1. Y3PtSi3 (space group No. 12): r2SCAN ħω_p (intraband, unscreened) 2.44 eV, lowest unscreened intraband plasma energy over electric-field directions 2.17 eV, lowest plasmon energy ħω_pl 15.34 eV, total solar absorptance of an opaque surface 52 %, VLT (10 nm film) 31 %, spectral width of the indefinite-permittivity range 0.00 eV
2. BaPd4In2 (space group No. 140): r2SCAN ħω_p (intraband, unscreened) 4.03 eV, lowest unscreened intraband plasma energy over electric-field directions 3.60 eV, lowest plasmon energy ħω_pl 18.25 eV, −Re(ε)/Im(ε) at a wavelength of 633 nm 0.32, total solar absorptance of an opaque surface 41 %, VLT (10 nm film) 36 %
3. Y3Rh4Zn (space group No. 123): r2SCAN ħω_p (intraband, unscreened) 4.53 eV, lowest unscreened intraband plasma energy over electric-field directions 4.46 eV, lowest plasmon energy ħω_pl 11.12 eV, −Re(ε)/Im(ε) at a wavelength of 633 nm 0.34, total solar absorptance of an opaque surface 42 %, VLT (10 nm film) 39 %
4. SrLa2B18 (space group No. 123): r2SCAN ħω_p (intraband, unscreened) 4.50 eV, lowest unscreened intraband plasma energy over electric-field directions 3.61 eV, lowest plasmon energy ħω_pl 1.57 eV, transparency window width above the plasmon energy 0.45 eV, total solar absorptance of an opaque surface 55 %, VLT (10 nm film) 68 %
5. Nb2VW3Mo6 (space group No. 71): r2SCAN ħω_p (intraband, unscreened) 6.82 eV, lowest unscreened intraband plasma energy over electric-field directions 6.53 eV, lowest plasmon energy ħω_pl 11.07 eV, −Re(ε)/Im(ε) at a wavelength of 633 nm 0.09, total solar absorptance of an opaque surface 34 %, VLT (10 nm film) 16 %
6. ZrTi5Co4 (space group No. 123): r2SCAN ħω_p (intraband, unscreened) 3.52 eV, lowest unscreened intraband plasma energy over electric-field directions 2.82 eV, lowest plasmon energy ħω_pl 16.04 eV, total solar absorptance of an opaque surface 44 %, VLT (10 nm film) 21 %, spectral width of the indefinite-permittivity range 0.00 eV
7. TaFeIrZn (space group No. 216): r2SCAN ħω_p (intraband, unscreened) 2.08 eV, lowest plasmon energy ħω_pl 16.26 eV, total solar absorptance of an opaque surface 47 %, VLT (10 nm film) 25 %, mean imaginary dielectric constant ε₂ due to interband transitions at wavelengths of 800 to 2500 nm 37
8. Nb6CrRh (space group No. 139): r2SCAN ħω_p (intraband, unscreened) 5.35 eV, lowest unscreened intraband plasma energy over electric-field directions 4.11 eV, lowest plasmon energy ħω_pl 11.54 eV, −Re(ε)/Im(ε) at a wavelength of 633 nm 0.44, total solar absorptance of an opaque surface 31 %, VLT (10 nm film) 17 %
9. Ta6Ru5Rh (space group No. 12): r2SCAN ħω_p (intraband, unscreened) 3.60 eV, lowest unscreened intraband plasma energy over electric-field directions 3.20 eV, lowest plasmon energy ħω_pl 10.69 eV, total solar absorptance of an opaque surface 42 %, VLT (10 nm film) 14 %, spectral width of the indefinite-permittivity range 0.00 eV
10. CaSc5Ag6 (space group No. 71): r2SCAN ħω_p (intraband, unscreened) 4.32 eV, lowest unscreened intraband plasma energy over electric-field directions 3.98 eV, lowest plasmon energy ħω_pl 11.07 eV, −Re(ε)/Im(ε) at a wavelength of 633 nm 0.39, total solar absorptance of an opaque surface 40 %, VLT (10 nm film) 50 %
11. Nb3N2 (space group No. 167): r2SCAN ħω_p (intraband, unscreened) 3.88 eV, lowest unscreened intraband plasma energy over electric-field directions 3.75 eV, lowest plasmon energy ħω_pl 19.04 eV, total solar absorptance of an opaque surface 44 %, VLT (10 nm film) 21 %, spectral width of the indefinite-permittivity range 0.00 eV
12. Pd6Ag5Bi (space group No. 71): r2SCAN ħω_p (intraband, unscreened) 4.83 eV, lowest unscreened intraband plasma energy over electric-field directions 4.27 eV, −Re(ε)/Im(ε) at a wavelength of 633 nm 0.48, total solar absorptance of an opaque surface 35 %, VLT (10 nm film) 29 %, spectral width of the indefinite-permittivity range 0.00 eV